Calculated properties

1. SrRu2As2 (I4/mmm): phonons alone in PBEsol, at 300 K electronic mean free path ℓ at room temperature 6.3 nm
2. Al2Zr3Te8Cl2 (P-3m1): r²SCAN V/N 33 Å³ per atom
3. Y4Sb3 (I-43d): a learned potential, quasi-harmonic to first order, on a structure that the potential relaxed and DFT didn't coefficient of linear thermal expansion parallel to c at room temperature (machine learning force field) 11.2 10⁻⁶/K
4. TaMoS4 (R3m): r2SCAN+rVV10 formation energy -1.1 eV/atom